First-principles data

Within TASK, an As vacancy near the interface of Al<sub>0.25</sub>Ga<sub>0.75</sub>As strained in-plane to the GaAs(001) lattice (interface 1, 3.5 Å into GaAs, 4×Ga coordination) (remark: one site in one model; the same calculation in HSE06 missed its lab check) is found to have a defect transition level (+1/-1) above E<sub>V</sub> of GaAs of 0.63 eV.
Within transition-state theory on r2SCAN+rVV10, an isolated Zn adatom on Nb(110) (remark: this method missed its lab check on barriers; only a scale, as the barrier is under 3 kT) is found to have a site-to-site jump frequency per path along the easiest direction at 400 °C of 1.2e+11 s⁻¹.
GaN(10-10) with NH<sub>2</sub> singly capping each uppermost Ga and H singly capping each uppermost N, at an adsorbed HF loading of 6.1 per nm² (surface unit cell of 0.99 nm²) was studied in r2SCAN+rVV10, where its mean QTAIM (Bader) atomic charge of added F bonded to 1 Ga equals -0.78 e and its average F-Ga distance for added F with 1 bonded Ga neighbors equals 1.837 Å.
the gas-phase abstraction Al(CH3CH(CH3)O)(CH3)2 + F → Al(CH3C(CH3)O)(CH3)2 + HF was studied in PW6B95-D3(BJ)//ωB97X-D3(BJ), where its reaction enthalpy ΔH<sub>r</sub> (298 K) equals -182.6 kJ/mol.